1. OH-terminated α-cristobalite SiO2(101) with 4.9 single Si-OH groups per nm², band of the Si-O stretch of O bonded to Hf and Si (mixed with the Hf-O stretch of O bonded to Hf and Si; one mode per cell) at the reacting site before the step O-HfBr3* + H2O → O-HfBr2(OH)* + HBr (earlier: HfBr4 binds at O-H and loses Br as HBr), 1.6 nm² cell: DFT (PBEsol) d_avg of the bonds involved in the stretching mode 1.630 Å
2. amorphous In-Ga-O with In:Ga = 1:1, Ga atom (bonded to 4 O; 3.92 Å from the defect) at an O vacancy holding two H (charge 0; as two H on metals; the missing O was bonded to 2 In and 2 Ga; nearest metals Ga at 2.2 Å, Ga at 2.2 Å, In at 2.3 Å, In at 2.8 Å and In at 3.4 Å): HSE06 on r²SCAN geometries (remark: such values missed their lab check; a learned potential made the glass) ⁷¹Ga C_Q 24.1 MHz
3. carbon on the silicon site near the interface of SiO2 with the polar faces of 4H-SiC (model 3), 0.8 Å into the 4H-SiC from interface 1, the Si face, (0001), of 4H-SiC against SiO2, at a site bonded to 3 C + 1 O: TASK (remark: one site in one model; one charge is only metastable; the same calculation in HSE06 missed its lab check) E(+1/0) − E_V in terms of the 4H-SiC valence band edge -0.23 eV
4. amorphous InGaZnO_x (In/Ga/Zn molar ratio 3/1/1), O atom (neighbours Zn at 1.99 Å (which has 4 O), In at 2.15 Å (5 O), In at 2.15 Å (5 O), In at 2.17 Å (6 O); 2.56 Å from the defect) at an O vacancy (charge 0; the missing O was bonded to 4 In; nearest metals In at 1.8 Å, In at 2.1 Å, In at 2.4 Å, In at 2.6 Å and In at 3.8 Å): LAK with a full core hole on r²SCAN geometries (remark: such values missed their lab check; a learned potential made the glass) O K-edge onset energy relative to that of the same atom in the defect-free cell -0.61 eV, defect-induced shift of the same atom's O K-edge absorption centroid -0.17 eV
5. amorphous In-Ga-Zn oxide (In:Ga:Zn = 1:4:1), O atom (bonded to 1 In and 2 Ga; to 1 In and 3 Ga without the defect; 2.04 Å from the defect) at an O vacancy holding two H (charge +2; as one H on metal and a hydroxyl; the missing O was bonded to 1 In, 1 Ga and 2 Zn; nearest metals Zn at 1.9 Å, Zn at 2.0 Å, Ga at 2.2 Å, In at 2.4 Å and Ga at 3.5 Å): HSE06 on r²SCAN geometries (remark: such values missed their lab check; a learned potential made the glass; the structure isn't a minimum in HSE06) ¹⁷O quadrupole coupling constant (C_Q) 5.62 MHz
6. H-terminated Si(001)-(2×1) under −3.0% biaxial strain, neutral N atom on Si's site, 2.22 nm² cell: r²SCAN+rVV10 (remark: its k-points omit Γ, so the gap may be too wide) theoretical gap of the thin slab with its surface states (with N in the top atomic layer, without that site's H) 1.14 eV
7. clean AlN(10-10) surface, surface Al atom (bonded to 3 N, and to O of the adsorbate; level with the adsorbate-free surface's top heavy atom; Al-N 1.83 to 1.94 Å, Al-adsorbate O 1.90 Å) beside intact adsorbed CoCp(CO)2, coverage 1.08 per nm²: HSE06 ΔSCF on r²SCAN+rVV10 geometries (remark: its lab check passed, but had no case like this; its calibration, in a metal, may not carry over) Al 2p3/2 binding energy (referenced to the vacuum level of the adsorbate-free surface, calibrated to one measured line) 78.80 eV
8. bixbyite In2O3 (space group Ia-3), Hf on In's site next to interstitial F, charge +1, spin 1/2, on the In site with 6 O at a mean 2.19 Å, about C1 symmetry, nucleus: Hf with 1 F at 2.07 Å and 6 O at 2.07 to 2.17 Å, part of the defect, 2.12 Å from the atom with the most spin: PBEsol on HSE06 geometries (remark: a lower, rearranged state exists) atomic spin population (Voronoi partitioning) -0.010 electrons
9. Co(0001) (clean surface), C atom (bonded to 3 H and Pt; one of 3 alike) of intact adsorbed Pt(MeCp)Me3, coverage 1.19 per nm²: r²SCAN ΔSCF on r²SCAN+rVV10 geometries (remark: its lab check passed, but had no case like this; at best metastable, as a reacted form is lower; the hole is probably overscreened in this small cell; a charge-transfer final state, so the main line may lie higher) E_B(C 1s) (E_F = 0, calibrated to one experimental line) 284.33 eV
10. β-Si3N4, V(N)–H(i) complex, on the N site with 3 Si neighbours at a mean 1.73 Å, net spin 1 μB at charge +1 and 0 μB at charge 0, in a metastable form at charge 0: DD-r²SCAN (remark: one charge is never the lowest (negative U); a lower electronic state was found; from an extrapolated curve; such barriers missed their lab check, and real ones can be far lower) classical electron-capture energy barrier from the crossing of the configuration-coordinate curves, initial charge +1 1.84 eV
11. the reaction Al(CH3)2Cl* → Al(CH3)2* + Cl* on Al/Ni-terminated NiAl(110) precovered with 8.5 CO per nm², 0.94 nm² cell: r²SCAN+rVV10//rev-vdW-DF2 (remark: the same calculation in rev-vdW-DF2 missed its lab check on clean surfaces' barriers; the saddle has no imaginary mode on a rigid slab) E_TS − E_IS, with the adsorbed reactant as initial state 0.44 eV
12. aqueous-phase scission of the silicon–oxygen bond in Si(OH)3-OSi(OH)2F (a molecular model for SiO2) by the OH⁻ ion, 3 further explicit waters, etchant at 1 mol/L, associative path: ωB97M-V/SMD//B3LYP-D4 (remark: this method missed its lab check; the change with temperature is unreliable) Gibbs free energy barrier at 80 °C (largest rise from the reactants or any preceding minimum) 71.0 kJ mol⁻¹, per-bond log10 TST rate (rate in s⁻¹) for 1 M etchant at T = 80 °C 2.4
13. reaction HCOOH* → HCO* + OH* on Ru(0001) precovered with 3.1 Me-amd per nm², 1.59 nm² cell, Me-amd: N,N'-dimethylacetamidinate: rev-vdW-DF2 (remark: not checked against measurements; an adsorbed state may be short-lived) reaction energy at infinite separation of the adsorbed species -0.59 eV
14. Hf at an Zr site in a-Cu50Zr50, mean over sites: RPBE on r²SCAN geometries (remark: not checked against measurements; a learned potential made the glass; only 1 site gave a value; sites were chosen for an easy hop of the host's atom) binding energy of the solute–V_Zr pair at neighbouring sites (positive = bound) -0.06 eV, E_m into a neighbouring V_Zr 0.41 eV
15. SiHCl3* → SiHCl2* + Cl* over Si-terminated tetragonal WSi2(112) in the presence of 4.8 CH3 per nm², 1.24 nm² cell: rev-vdW-DF2 (remark: the barrier may be too high, as the path starts above the reactants' lowest state; the layer rearranges into a higher form than its reference, and a lower one may exist) Si-Cl bond length in the transition state (breaking bond) 2.21 Å, magnitude of the imaginary frequency at the transition state in the rigid-slab approximation 48 cm-1, total net Bader charge of the adsorbed species in the TS geometry -0.49 e, ΔZPE‡ (forward) -0.03 eV
16. Ge(100)-(2×1) passivated with one Cl per dimer atom (two per dimer), etch step Br(g) → Br (on the site's own Ge), with none of the surface's bonds parted (the first reaction of Br• near the Ge-Ge dimer bond of (*Ge)2(*GeCl)GeCl), 1.28 nm² cell: r²SCAN+rVV10 (remark: its electronic state is in doubt; the etchant has already bound at the start; the saddle may be that of another motion) ZPE(TS) − ZPE(IS), with IS the start of the reaction path -0.01 eV
17. interstitial O in amorphous InGaZnO4 (cooled at 3 K/ps), mean over 3 sites with 1 In + 1 Ga + 1 Zn around the defect's anion, Fermi level at the conduction band minimum, against ½O2: HSE06 hybrid DFT (remark: a learned potential made the glass; not checked against measurements, and a related check on crystals missed) energy required to form the defect in charge state -2 -1.11 eV
18. wurtzite GaN (space group P63mc), Li on Ga's site next to interstitial F, net spin 1 μB at charge 0 and 0 μB at charge -1: DD-r²SCAN (remark: the same atoms are lower as another defect) charge-state transition level (0/−) referenced to the VBM 1.32 eV, charge-state transition level (0/−) under the CBM 2.37 eV
19. one In atom on free-standing pristine graphene sheet under 4% biaxial tension: HSE06+rVV10 on r²SCAN+rVV10 geometries (remark: not checked against measurements) through-sheet diffusion barrier from where the atom lands 10.64 eV
20. amorphous InGaZnO_x (In/Ga/Zn molar ratio 3/2/1), Ga atom (bonded to 5 O at 1.91 to 1.98 Å), defect-free, quenched sample 3: r²SCAN with semicore states (remark: such values missed their lab check; a learned potential made the glass) ⁷¹Ga C_Q 27.0 MHz
21. the gas-phase dissociative ionization e⁻ + GaCl2(hmds) → GaCl2⁺ + hmds + 2 e⁻, hmds: bis(trimethylsilyl)amido: PBE0-D3(BJ)//ωB97X-D3(BJ) (remark: not checked against measurements) reaction threshold energy from thermochemistry at 0 K 12.00 eV
22. a-Ga2O3, Ga atom (bonded to 4 O; 3.45 Å from the defect) at interstitial H (charge +1; as a hydroxyl; nearest metals Ga at 2.4 Å, Ga at 2.4 Å, Ga at 2.5 Å, Ga at 2.5 Å and Ga at 2.6 Å): HSE06 on r²SCAN geometries (remark: such values missed their lab check; a learned potential made the glass; the sign means little, as η is near 1) ⁷¹Ga C_Q 19.2 MHz
23. fivefold site on the (01-12) surface of GaF3, reaction Ga(CF3COO)* + F* + CF3COOH(g) → Ga(CF3COO)2* + HF(g) at a top Ga atom (originally bonded to 5 F), 2.01 nm² cell: RPBE//r²SCAN+rVV10 (remark: not checked against measurements; a state may be metastable) reaction energy for uptake of the ligand 1.02 eV
24. amorphous HfO2 with 6.7 OH/nm², loss peak (mostly the O-H stretch of hydrogen-bonded OH bonded to two Hf) in the infrared difference spectrum (after less before, reacting groups only, field normal to the surface, 20 cm-1 line width) of the step O-H* + MoO2Cl2 → O-MoO2Cl* + HCl, 1.2 nm² cell: r²SCAN+rVV10 (remark: such values missed their lab check in r2SCAN+rVV10; one small patch, and a learned potential made the glass; the product may have lower forms) ω_harm 3528 cm-1